DFT results

WC run on NaYSeTe (#160) finished: directional harmonic mean hole mass ⟨1/mh*⟩⁻¹ = 0.364 mₑ